Simulation summary

According to HSE06-D3(BJ)//r²SCAN+rVV10, the etch step (*O)2SiF2 + HF(g) + HF(g) → (*O)SiF3 + *OH + HF(g) (HF breaking the Si-O back bond, with a second HF as the proton's relay; once the site has reacted with 1 HF) on non-crystalline SiO2 with free OH at an areal density of 1.4 nm⁻² (Si site with initial bond lengths Si-F 1.58, 1.58 Å and Si-O 1.59, 1.61 Å, breaking the 1.59 Å bond, 1.45 nm² cell) (remark: r2SCAN+rVV10 missed its lab check on barriers; one patch of a glass that a learned potential made; one site of one small amorphous model; other bonds change too; the surface is metastable, as it has a lower form) has an activation energy from the adsorbed state of 1.38 eV and a transition-state energy relative to the separated reactants of 0.46 eV.
According to HSE06-D3(BJ)//r²SCAN+rVV10, the reaction N-InMe(NH2)* + NH3 → N-In(NH2)2* + CH4 (co-reactant's ligand exchange; following N-H* + InMe3 → N-InMe2* + CH4 and then N-InMe2* + NH3 → N-InMe(NH2)* + CH4; the grafted In is bonded to one N and two NH2 of the surface) on (0001) face of β-Si3N4 bearing 6.0 NH2 and 6.0 NH per 100 Å² (cell area 1.50 nm²) (remark: r2SCAN+rVV10 missed its lab check on barriers) has an activation energy from the adsorbed state of 1.63 eV, a transition-state energy relative to the separated reactants of 1.22 eV and a reverse activation energy relative to the adsorbed products of 1.81 eV.
According to HSE06-D3(BJ)//r²SCAN+rVV10, the reaction Ge-H* + InMe3 → Ge-Me* + InHMe2 (ligand's swap with surface hydrogen) on Ge(100)-(2×1), with one H on each dimer atom (1.28 nm² cell) (remark: not checked against measurements) has an activation energy from the adsorbed state of 1.27 eV, a transition-state energy relative to the separated reactants of 0.58 eV, a reverse activation energy from the adsorbed products of 1.31 eV and an energetic span of the reaction path, desorption included (largest rise from any state to a later one) of 1.27 eV.
According to HSE06-D3(BJ)//r²SCAN+rVV10 with a ωB97M-V cluster correction, the etch step (*Si)2SiCl2 + Cl(g) → (*Si)SiCl3 + *Si• (Cl• breaking the Si-Si back bond; once the site has reacted with 1 Cl2) on Cl-terminated Si(111) with one Cl per top-layer Si atom (1.15 nm² supercell) (remark: r2SCAN+rVV10 missed its lab check on barriers; an adsorbed atom starts beneath the surface; includes the strain of a crowded layer; semilocal DFT tends to lower or remove radicals' barriers) has an activation energy from the adsorbed state of 0.57 eV.